Relaxed structures from a DFT study of N on O's site near the interface of SiO2 on the polar faces of Al0.25Ga0.75N

They can include metastable forms and reference structures, such as a clean host or a free molecule. Learned potentials proposed many of the starting structures, and made any amorphous part.

A periodic cell (Al20Ga59H6N76O72Si33, net moment 1 μB), relaxed in HSE06:
266
Lattice="11.4786 0 0 -0.4415 11.4701 0 0.8757 -0.6175 24.9292" pbc="T T T"
N 8.491 7.17 0.495
N 2.298 8.83 0.454
N 4.618 11.054 0.604
N 9.399 4.149 0.693
N 6.235 4.883 0.748
N 3.29 5.707 0.728
N 0.158 6.438 0.716
N 5.419 7.922 0.698
N 1.881 0.41 0.873
N 10.367 1.126 0.939
N 7.22 1.895 0.876
N 1.03 3.386 0.858
N 10.754 9.557 0.85
N 7.779 10.312 0.856
N 4.131 2.685 0.958
Ga 10.291 7.706 1.237
Ga 4.09 9.29 1.224
Ga 3.742 0.841 1.324
Ga 11.15 4.691 1.345
Ga 8.024 5.399 1.253
Ga 1.918 7.025 1.272
Ga 7.216 8.502 1.312
Al 1.052 10.06 1.283
Ga 6.79 0.077 1.358
Ga 9.007 2.386 1.411
Ga 2.785 3.964 1.431
Al 5.016 6.163 1.38
Al 9.483 10.847 1.44
Al 0.588 1.647 1.461
Ga 5.905 3.163 1.505
N 8.031 5.446 3.242
N 10.271 7.716 3.215
N 4.104 9.222 3.224
N 1.101 9.979 3.201
N 6.771 0.084 3.307
N 3.725 0.851 3.293
N 0.625 1.64 3.324
N 11.166 4.687 3.289
N 5.003 6.213 3.28
N 1.97 7.01 3.258
N 7.156 8.479 3.259
N 9.442 10.79 3.312
N 8.971 2.402 3.353
N 5.907 3.202 3.416
N 2.805 3.994 3.363
Ga 1.947 0.324 3.876
Ga 10.321 1.12 3.925
Ga 4.12 2.652 3.947
Ga 1.028 3.434 3.945
Ga 9.388 4.207 3.924
Al 6.317 4.972 3.92
Al 3.259 5.746 3.909
Ga 0.162 6.478 3.874
Ga 8.51 7.218 3.892
Al 5.42 7.983 3.865
Al 2.381 8.755 3.882
Ga 10.781 9.497 3.859
Ga 7.657 10.269 3.914
Ga 4.571 11.015 3.919
Ga 7.207 1.869 3.968
N 1.936 0.338 5.821
N 6.323 4.972 5.815
N 3.231 5.755 5.811
N 0.184 6.451 5.847
N 8.52 7.245 5.844
N 5.412 8.024 5.776
N 2.402 8.737 5.809
N 10.773 9.511 5.806
N 10.317 1.111 5.86
N 7.188 1.838 5.902
N 4.112 2.648 5.886
N 0.993 3.443 5.875
N 9.439 4.214 5.869
N 7.62 10.307 5.87
N 4.595 11.006 5.883
Ga 8.98 2.396 6.45
Al 11.181 4.695 6.447
Al 1.926 6.981 6.417
Al 4.141 9.252 6.445
Ga 1.054 10.03 6.447
Ga 9.429 10.78 6.439
Al 6.763 0.085 6.478
Ga 3.697 0.839 6.473
Ga 0.614 1.621 6.463
Ga 5.894 3.186 6.484
Ga 2.778 3.958 6.451
Ga 8.077 5.463 6.511
Ga 5.009 6.246 6.497
Ga 10.3 7.742 6.45
Ga 7.172 8.505 6.49
N 11.182 4.667 8.33
N 1.93 6.962 8.321
N 6.758 0.106 8.373
N 3.671 0.884 8.429
N 0.647 1.578 8.406
N 8.976 2.385 8.368
N 5.864 3.228 8.438
N 2.809 3.919 8.386
N 10.274 7.77 8.395
N 4.177 9.23 8.358
N 1.064 10.092 8.413
N 9.436 10.767 8.374
N 8.033 5.443 8.463
N 5.06 6.246 8.491
N 7.131 8.481 8.454
Al 4.116 2.677 8.933
Ga 0.116 6.463 8.925
Ga 2.382 8.761 8.908
Al 1.952 0.369 9.029
Ga 10.307 1.101 8.96
Ga 7.207 1.909 9.012
Ga 1.031 3.391 9.026
Ga 9.414 4.165 9.009
Ga 3.277 5.684 9.024
Ga 7.656 10.282 8.99
Ga 4.561 11.038 9.015
Al 6.319 4.952 9.13
Ga 8.511 7.239 9.093
Al 5.421 8.007 9.145
Ga 10.771 9.536 9.059
N 4.086 2.723 10.772
N 0.153 6.491 10.846
N 2.357 8.691 10.848
N 10.298 1.117 10.861
N 9.433 4.106 10.92
N 7.692 10.293 10.906
N 1.985 0.386 10.981
N 7.255 1.914 10.959
N 0.991 3.311 10.971
N 3.202 5.725 11.009
N 8.533 7.243 11.031
N 4.529 11.02 11.003
N 6.314 4.932 11.092
N 5.342 8.08 11.134
N 10.818 9.579 11.057
Al 1.872 6.953 11.163
Ga 6.792 0.113 11.507
Ga 3.795 0.992 11.462
Al 0.545 1.542 11.538
Al 9.022 2.369 11.535
Ga 11.197 4.677 11.508
Ga 1.163 10.049 11.528
Ga 9.429 10.834 11.526
Ga 5.823 3.081 11.57
Ga 2.747 3.892 11.641
Ga 8.161 5.409 11.653
Ga 10.328 7.738 11.723
Ga 7.218 8.543 11.67
Al 3.942 9.333 11.661
Ga 4.973 6.22 11.793
O 5.106 2.009 13.03
O 2.737 9.707 13.12
O 11.716 0.953 13.152
O 9.314 2.135 13.226
H 2.802 3.779 13.164
O 11.393 5.174 13.237
H 10.54 7.858 13.241
O 6.933 -0.085 13.274
O 8.707 5.279 13.366
O 7.542 8.917 13.434
O 4.982 6.077 13.622
O 9.088 11.047 13.7
Si 10.302 1.088 13.932
Si 7.509 10.408 14.017
Si 10.095 5.256 14.174
Si 5.239 2.282 14.638
O 3.289 7.7 14.709
Si 3.026 9.28 14.71
O 6.408 3.425 14.783
Si 4.159 6.356 14.977
O 4.398 10.058 14.979
O 3.764 2.709 15.145
O 10.188 4.004 15.184
O 3.024 5.217 15.231
O 10.104 6.554 15.177
O 10.642 1.466 15.463
O 6.953 10.481 15.543
O 5.656 1.028 15.552
O 1.185 3.224 15.642
Si 2.714 3.738 15.807
O 1.874 9.563 15.816
O 7.773 5.58 15.903
Si 5.418 10.934 15.868
Si 11.099 2.958 15.971
Si 7.152 4.065 16.079
O 5.072 6.542 16.343
Si 8.959 6.665 16.293
O 8.64 8.258 16.527
O 8.181 3.006 16.735
O 10.908 9.661 16.664
O 5.963 4.241 17.17
Si 0.961 9.405 17.163
O 2.977 3.777 17.38
Si 9.462 9.387 17.366
O 4.997 10.617 17.384
O 10.678 3.089 17.539
Si 5.605 5.734 17.678
O 9.476 6.179 17.748
O 8.597 10.728 17.664
O 1.071 7.949 17.916
Si 9.133 2.973 18.056
O 1.426 10.548 18.237
O 6.93 6.253 18.508
Si 3.12 4.601 18.738
O 4.395 5.604 18.731
O 9.002 1.585 18.843
Si 5.344 -0.427 18.939
O 1.825 5.546 18.942
Si 8.445 5.763 18.926
O 9.866 8.888 18.858
Si 8.512 0.065 18.998
O 4.376 0.88 19.047
O 8.625 4.153 19.057
Si 1.38 7.064 19.266
N 6.878 0.118 19.403
Si 1.673 -0.381 19.767
O 3.341 3.425 19.811
O 4.437 9.731 19.791
O 2.059 1.169 20.011
O 2.61 7.799 20.008
Si 3.544 1.848 20.066
Si 9.954 9.81 20.194
O 11.182 10.843 20.183
O 8.916 6.472 20.292
O 11.583 6.875 20.271
O 8.665 10.761 20.295
Si 3.261 9.094 20.718
O 2.134 10.246 20.805
Si 10.194 7.103 21.06
O 10.051 8.693 21.331
O 4.361 1.866 21.455
O 5.76 -0.285 22.124
O 3.634 8.641 22.238
Si 5.242 1.152 22.581
O 10.099 6.448 22.571
O 5.353 4.19 23.237
O 6.146 8.629 23.182
O 11.479 4.277 23.299
O 1.557 7.31 23.264
O 6.436 1.935 23.354
O 10.205 1.915 23.391
O 8.78 4.097 23.396
O 2.759 4.702 23.353
O 7.399 6.25 23.407
O 1.54 0.866 23.52
O 8.201 -0.574 23.592
O 4.68 6.606 23.557
O 8.733 8.321 23.579
Si 2.705 8.373 23.559
O 10.333 10.339 23.642
Ga 6.016 10.365 23.552
O 4.112 0.688 23.729
Ga 7.017 3.705 23.723
Ga 1.196 5.567 23.69
Si 8.955 6.736 23.684
O 2.03 9.863 23.683
Si 10.21 3.457 23.805
Ga 11.275 0.584 23.887
Si 4.207 5.072 23.857
Si 6.152 7.227 23.852
Si 2.722 -0.053 24.044
Si 8.862 9.845 24.017
H 8.06 1.246 24.781
H 1.933 2.749 24.764
H 11.574 9.039 24.761
H 5.095 2.099 24.874

A periodic cell (Al20Ga59H6N76O72Si33, charge -1), relaxed in HSE06:
266
Lattice="11.4786 0 0 -0.4415 11.4701 0 0.8757 -0.6175 24.9292" pbc="T T T"
N 8.484 7.212 0.465
N 2.285 8.869 0.453
N 4.619 11.088 0.593
N 9.388 4.188 0.681
N 6.223 4.925 0.743
N 3.284 5.748 0.716
N 0.149 6.472 0.709
N 5.409 7.963 0.683
N 7.774 10.357 0.844
N 1.859 0.433 0.903
N 10.359 1.163 0.932
N 7.208 1.935 0.871
N 1.021 3.421 0.859
N 10.738 9.588 0.854
N 4.117 2.726 0.963
Ga 8.014 5.443 1.235
Ga 10.278 7.738 1.229
Ga 4.081 9.329 1.214
Ga 6.779 0.113 1.35
Ga 3.735 0.872 1.307
Ga 11.14 4.728 1.339
Ga 1.909 7.063 1.266
Ga 7.208 8.543 1.291
Al 1.036 10.084 1.291
Ga 8.997 2.423 1.401
Ga 2.774 4.007 1.426
Al 5.006 6.206 1.372
Al 9.474 10.884 1.438
Al 0.577 1.683 1.469
Ga 5.894 3.203 1.501
N 8.02 5.479 3.229
N 10.26 7.746 3.21
N 7.145 8.511 3.243
N 4.092 9.253 3.218
N 1.089 10.005 3.207
N 6.76 0.117 3.298
N 3.714 0.882 3.286
N 0.613 1.674 3.328
N 8.959 2.436 3.343
N 11.156 4.72 3.284
N 4.992 6.248 3.273
N 1.96 7.041 3.254
N 9.432 10.821 3.309
N 5.896 3.236 3.41
N 2.794 4.03 3.359
Ga 1.938 0.351 3.874
Ga 10.308 1.153 3.92
Ga 4.108 2.684 3.94
Ga 1.018 3.468 3.945
Ga 9.376 4.24 3.918
Al 6.306 5.006 3.915
Al 3.249 5.78 3.911
Ga 0.154 6.511 3.872
Ga 8.498 7.249 3.884
Al 5.409 8.017 3.861
Al 2.372 8.785 3.885
Ga 10.77 9.525 3.862
Ga 7.644 10.299 3.905
Ga 4.56 11.045 3.915
Ga 7.195 1.901 3.961
N 1.924 0.359 5.82
N 10.303 1.14 5.849
N 6.309 4.999 5.809
N 3.219 5.785 5.812
N 0.178 6.479 5.845
N 8.508 7.27 5.833
N 5.399 8.05 5.773
N 2.391 8.765 5.811
N 10.765 9.535 5.81
N 7.175 1.864 5.891
N 4.099 2.677 5.875
N 0.984 3.472 5.873
N 9.428 4.242 5.863
N 7.605 10.33 5.857
N 4.583 11.028 5.878
Ga 8.965 2.422 6.444
Al 11.172 4.725 6.446
Al 1.918 7.013 6.431
Ga 10.287 7.762 6.449
Ga 9.412 10.807 6.425
Al 6.75 0.11 6.473
Ga 3.688 0.868 6.469
Ga 0.602 1.647 6.457
Ga 5.881 3.211 6.483
Ga 2.771 3.987 6.456
Ga 8.063 5.489 6.509
Ga 4.997 6.272 6.506
Ga 7.16 8.529 6.489
Al 4.128 9.276 6.456
Ga 1.047 10.053 6.464
N 11.176 4.697 8.325
N 1.924 6.999 8.336
N 9.412 10.792 8.349
N 6.745 0.129 8.361
N 3.663 0.912 8.412
N 0.634 1.6 8.395
N 8.961 2.403 8.357
N 5.852 3.245 8.432
N 2.803 3.945 8.388
N 10.257 7.779 8.39
N 7.12 8.494 8.445
N 4.162 9.246 8.37
N 1.054 10.111 8.443
N 8.017 5.46 8.455
N 5.046 6.261 8.496
Al 4.106 2.695 8.947
Ga 0.114 6.491 8.942
Al 1.954 0.411 9.025
Ga 10.291 1.117 8.956
Ga 7.193 1.926 9.018
Ga 1.022 3.413 9.017
Ga 9.404 4.183 8.994
Ga 2.383 8.783 8.966
Ga 10.725 9.553 9.036
Ga 7.637 10.299 8.984
Ga 4.546 11.064 9.026
Al 6.305 4.962 9.138
Ga 3.261 5.71 9.051
Ga 8.494 7.251 9.103
Al 5.414 8.022 9.161
N 10.282 1.124 10.848
N 4.075 2.732 10.779
N 9.429 4.114 10.893
N 0.153 6.516 10.86
N 7.672 10.293 10.885
N 1.987 0.424 10.972
N 7.243 1.927 10.964
N 0.983 3.324 10.951
N 3.184 5.748 11.03
N 8.52 7.239 11.041
N 2.346 8.741 10.953
N 10.749 9.588 11.017
N 4.526 11.037 10.975
N 6.306 4.926 11.092
N 5.345 8.071 11.131
Al 1.863 6.984 11.248
Ga 1.066 10.1 11.362
Ga 6.78 0.112 11.5
Al 0.528 1.561 11.526
Al 9.014 2.382 11.531
Ga 11.189 4.684 11.485
Ga 3.826 1.004 11.56
Ga 5.802 3.074 11.595
Ga 2.736 3.897 11.648
Ga 9.378 10.852 11.566
Ga 8.153 5.399 11.655
Ga 10.307 7.749 11.731
Ga 7.206 8.554 11.685
Ga 4.973 6.217 11.815
Al 4.006 9.364 11.751
O 5.004 1.891 13.017
O 11.707 0.94 13.123
O 9.324 2.14 13.212
H 2.778 3.75 13.168
O 11.409 5.107 13.221
H 10.533 7.87 13.245
O 6.895 -0.095 13.252
O 8.724 5.144 13.344
O 3.251 9.701 13.313
O 7.505 8.924 13.44
O 4.992 5.941 13.622
O 9.061 11.038 13.603
Si 10.287 1.054 13.9
Si 7.433 10.412 14.06
Si 10.112 5.141 14.162
Si 5.194 2.084 14.667
O 6.314 3.305 14.724
O 3.303 7.547 14.727
Si 3.375 9.162 14.871
Si 4.162 6.212 14.986
O 10.087 6.449 15.131
O 3.718 2.532 15.178
O 10.239 3.918 15.194
O 3.046 5.05 15.238
O 10.625 1.366 15.438
O 4.812 9.622 15.393
O 5.662 0.858 15.543
O 7.055 10.567 15.588
O 1.175 3.094 15.72
O 7.71 5.492 15.815
O 2.087 9.49 15.823
Si 2.713 3.59 15.852
Si 11.083 2.832 16.003
Si 7.088 3.973 15.992
Si 8.919 6.545 16.225
Si 5.495 10.869 16.314
O 5.063 6.404 16.355
O 8.659 8.143 16.434
O 11.069 9.361 16.41
O 8.165 2.944 16.593
O 5.947 4.116 17.14
Si 1.082 9.298 17.075
Si 9.623 9.256 17.136
O 8.94 10.703 17.313
O 4.029 10.872 17.285
O 2.967 3.676 17.427
O 10.588 2.888 17.554
Si 5.591 5.597 17.68
O 9.435 6.019 17.668
O 1.22 7.877 17.9
Si 9.006 2.801 17.976
N 6.27 10.999 18.002
O 1.244 10.488 18.183
Si 8.32 -0.182 18.421
O 6.921 6.117 18.496
O 8.669 1.393 18.649
Si 5.151 -0.429 18.722
O 9.971 8.828 18.669
Si 3.092 4.517 18.777
O 4.399 5.476 18.755
Si 8.438 5.608 18.871
O 8.563 3.992 19.004
O 1.812 5.483 18.989
Si 1.43 7.03 19.276
O 4.684 1.011 19.36
Si 1.509 -0.466 19.71
O 4.315 9.835 19.796
O 8.355 10.565 19.831
O 3.255 3.37 19.887
O 2.116 1.02 19.955
O 2.69 7.696 20.047
Si 9.771 9.806 19.954
O 10.974 10.896 20.101
Si 3.536 1.808 20.167
O 8.962 6.328 20.214
O 11.597 6.952 20.263
Si 3.185 9.097 20.685
O 1.876 10.053 20.743
Si 10.15 7.131 20.964
O 9.822 8.71 21.143
O 4.138 1.905 21.672
O 5.807 -0.175 22.08
O 3.593 8.748 22.24
O 10.073 6.531 22.513
Si 5.193 1.188 22.63
O 5.359 4.28 23.204
O 6.13 8.681 23.168
O 11.45 4.338 23.284
O 1.547 7.341 23.259
O 6.369 1.995 23.41
O 10.221 1.954 23.38
O 8.761 4.118 23.382
O 2.749 4.737 23.353
O 7.391 6.307 23.387
O 1.566 0.915 23.54
O 4.655 6.669 23.549
Si 2.68 8.419 23.55
Ga 6.014 10.422 23.508
O 8.201 -0.516 23.579
Si 8.95 6.801 23.644
O 8.72 8.383 23.566
O 10.337 10.382 23.628
Ga 6.998 3.758 23.722
Ga 1.186 5.604 23.678
O 1.954 9.883 23.717
O 4.158 0.58 23.81
Si 10.197 3.497 23.793
Si 4.198 5.127 23.84
Si 6.138 7.277 23.834
Ga 11.29 0.622 23.875
Si 8.862 9.902 24.003
Si 2.706 -0.048 24.079
H 8.045 1.285 24.777
H 1.925 2.776 24.765
H 11.567 9.073 24.764
H 5.107 2.146 24.88

A periodic cell (Al20Ga59H6N76O72Si33, charge +3), relaxed in HSE06:
266
Lattice="11.4786 0 0 -0.4415 11.4701 0 0.8757 -0.6175 24.9292" pbc="T T T"
N 8.444 7.225 0.471
N 2.273 8.795 0.491
N 9.376 4.161 0.647
N 6.216 4.894 0.739
N 3.285 5.697 0.719
N 0.129 6.422 0.713
N 5.378 7.948 0.694
N 1.944 0.399 0.841
N 1.024 3.38 0.841
N 10.715 9.564 0.834
N 7.728 10.379 0.817
N 4.588 11.04 0.802
N 10.398 1.125 0.888
N 7.204 1.898 0.877
N 4.107 2.652 0.941
Ga 8.012 5.421 1.235
Ga 10.263 7.706 1.228
Ga 11.127 4.675 1.343
Ga 1.888 6.986 1.295
Ga 7.181 8.547 1.311
Ga 4.044 9.246 1.325
Al 1.022 10.045 1.288
Al 0.612 1.636 1.443
Ga 9.013 2.389 1.374
Ga 2.776 3.959 1.429
Al 4.998 6.175 1.385
Al 9.454 10.86 1.416
Ga 6.79 0.107 1.465
Ga 3.727 0.847 1.459
Ga 5.888 3.17 1.506
N 8.01 5.446 3.219
N 10.247 7.713 3.203
N 1.075 9.978 3.201
N 0.616 1.626 3.305
N 8.954 2.397 3.319
N 11.146 4.674 3.277
N 4.984 6.216 3.279
N 1.946 6.998 3.264
N 7.127 8.493 3.251
N 4.073 9.21 3.282
N 9.411 10.791 3.288
N 6.751 0.09 3.37
N 3.699 0.854 3.371
N 5.884 3.202 3.41
N 2.793 3.988 3.357
Ga 1.912 0.312 3.911
Ga 10.301 1.119 3.909
Ga 1.011 3.427 3.936
Ga 9.366 4.202 3.909
Al 6.298 4.973 3.919
Al 3.24 5.741 3.917
Ga 0.134 6.467 3.869
Ga 8.482 7.217 3.879
Al 5.403 7.975 3.892
Al 2.343 8.741 3.906
Ga 10.747 9.495 3.851
Ga 7.643 10.265 3.937
Ga 7.196 1.886 3.985
Ga 4.105 2.667 3.982
Ga 4.55 11.005 3.97
N 1.904 0.325 5.847
N 10.284 1.107 5.844
N 6.295 4.961 5.813
N 3.207 5.748 5.816
N 0.161 6.439 5.838
N 8.485 7.234 5.829
N 5.39 8.013 5.795
N 2.369 8.725 5.823
N 10.738 9.505 5.802
N 7.162 1.838 5.912
N 4.091 2.647 5.91
N 0.972 3.438 5.863
N 9.411 4.205 5.853
N 7.592 10.296 5.881
N 4.567 10.993 5.919
Ga 0.576 1.624 6.445
Ga 8.952 2.395 6.448
Al 11.152 4.686 6.435
Al 1.899 6.968 6.426
Ga 10.269 7.721 6.422
Ga 1.021 10.008 6.449
Ga 9.394 10.779 6.431
Al 6.74 0.081 6.483
Ga 3.671 0.837 6.48
Ga 5.874 3.185 6.504
Ga 2.752 3.957 6.458
Ga 8.05 5.45 6.5
Ga 4.985 6.231 6.507
Ga 7.149 8.494 6.499
Al 4.11 9.233 6.46
N 11.15 4.656 8.32
N 1.906 6.952 8.336
N 6.725 0.097 8.381
N 3.639 0.874 8.442
N 0.603 1.583 8.383
N 8.937 2.378 8.369
N 2.784 3.915 8.391
N 10.238 7.734 8.361
N 4.143 9.207 8.378
N 1.025 10.063 8.426
N 9.381 10.768 8.372
N 5.839 3.214 8.462
N 8.002 5.42 8.452
N 5.032 6.227 8.501
N 7.108 8.468 8.469
Ga 10.273 1.106 8.935
Al 4.086 2.675 8.937
Ga 0.089 6.449 8.918
Ga 2.358 8.737 8.93
Al 1.897 0.367 8.958
Ga 7.177 1.891 9.021
Ga 1.005 3.394 9.007
Ga 9.385 4.155 9.004
Ga 3.249 5.674 9.042
Ga 10.699 9.499 8.98
Ga 7.605 10.273 8.995
Ga 4.532 11.015 8.995
Al 6.295 4.941 9.141
Ga 8.488 7.203 9.07
Al 5.396 7.982 9.147
N 10.27 1.12 10.843
N 4.05 2.697 10.789
N 0.124 6.479 10.838
N 1.901 0.37 10.907
N 0.976 3.316 10.948
N 9.407 4.083 10.921
N 2.319 8.699 10.925
N 7.618 10.292 10.95
N 7.222 1.871 10.99
N 3.175 5.718 11.032
N 8.519 7.193 11.006
N 10.714 9.535 10.965
N 4.491 11.001 10.998
N 6.291 4.918 11.113
N 5.332 8.052 11.135
Al 1.835 6.938 11.202
Ga 3.696 0.937 11.315
Ga 1.021 10.037 11.275
Ga 9.395 10.834 11.418
Ga 6.709 0.098 11.513
Al 0.516 1.567 11.49
Al 8.99 2.355 11.531
Ga 11.175 4.665 11.493
Ga 5.795 3.076 11.567
Ga 7.206 8.474 11.605
Ga 2.715 3.882 11.661
Ga 8.147 5.377 11.677
Ga 10.293 7.706 11.705
Al 3.954 9.303 11.709
Ga 4.943 6.201 11.818
O 11.735 1.061 13.132
O 5.206 2.059 13.061
O 9.231 2.081 13.234
H 2.79 3.753 13.186
O 11.421 5.125 13.228
H 10.559 7.862 13.212
O 3.18 9.651 13.283
O 8.74 5.233 13.386
O 7.731 8.75 13.371
O 6.357 11.038 13.383
O 9.163 11.022 13.559
O 4.913 6.117 13.655
Si 10.324 1.116 13.89
Si 7.776 10.206 13.95
Si 10.138 5.21 14.18
Si 5.26 2.397 14.633
O 6.337 3.6 14.812
Si 3.251 9.277 14.863
O 3.334 7.694 15.002
Si 5.765 11.071 15.001
Si 4.164 6.314 15.064
O 3.792 2.65 15.239
O 10.255 3.97 15.214
O 10.157 6.512 15.18
O 3.044 5.154 15.318
O 5.845 1.084 15.422
O 10.63 1.411 15.445
O 4.611 10.039 15.354
O 7.227 10.487 15.45
O 1.211 3.136 15.764
Si 2.731 3.681 15.904
O 7.778 5.641 15.921
O 2.045 9.688 15.881
Si 11.109 2.883 16.003
Si 7.139 4.148 16.1
Si 9.003 6.677 16.272
O 5.117 6.467 16.404
O 8.72 8.295 16.43
O 8.184 3.042 16.648
O 11.021 9.67 16.565
Si 1.055 9.461 17.146
Si 9.586 9.392 17.244
O 6.035 4.229 17.289
O 3.015 3.721 17.483
O 8.762 10.804 17.468
O 10.621 2.937 17.571
O 5.711 10.995 17.688
Si 5.611 5.715 17.767
O 9.473 6.241 17.759
O 1.105 8.01 17.909
Si 9.058 2.996 18.007
O 1.383 10.608 18.269
O 6.922 6.296 18.567
N 6.692 -0.232 18.721
Si 8.58 0.044 18.747
O 8.663 1.613 18.799
Si 3.083 4.634 18.791
O 4.389 5.591 18.809
O 9.877 8.947 18.772
O 1.783 5.585 18.903
Si 8.443 5.795 18.926
O 8.61 4.176 19.014
Si 1.347 7.098 19.246
O 4.455 1.032 19.467
Si 1.567 -0.352 19.785
Si 5.353 -0.166 20.041
O 1.965 1.197 20.045
O 3.212 3.53 19.969
O 2.598 7.8 20.006
O 4.396 9.795 20.033
Si 9.865 9.836 20.126
O 8.487 10.733 20.101
O 11.047 10.926 20.159
Si 3.355 1.982 20.298
O 8.918 6.466 20.303
O 11.56 6.967 20.27
Si 3.124 9.069 20.806
O 2.007 10.243 20.83
Si 10.163 7.146 21.067
O 9.931 8.743 21.272
O 5.972 0.255 21.459
O 3.977 1.963 21.805
O 3.55 8.664 22.3
Si 5.209 1.252 22.531
O 10.055 6.552 22.593
O 5.357 4.221 23.195
O 11.418 4.322 23.217
O 5.944 8.725 23.221
O 10.31 1.918 23.342
O 8.741 4.022 23.323
O 1.546 7.235 23.251
O 6.333 1.928 23.413
O 2.748 4.641 23.365
O 7.344 6.332 23.388
O 7.958 -0.539 23.539
O 4.425 0.067 23.49
O 1.722 0.799 23.467
O 4.619 6.617 23.547
O 8.598 8.427 23.541
O 10.171 10.468 23.53
Si 2.669 8.283 23.631
Ga 7.002 3.77 23.746
Ga 1.182 5.511 23.699
Si 8.894 6.856 23.68
Ga 11.392 0.598 23.85
Si 10.195 3.457 23.757
O 1.917 9.747 23.76
Si 4.19 5.063 23.851
Si 6.075 7.283 23.855
Ga 5.822 10.373 23.865
Si 2.818 -0.207 24.023
Si 8.727 9.961 23.973
H 1.944 2.763 24.748
H 11.555 9.026 24.743
H 8.026 1.215 24.786
H 5.122 2.054 24.861
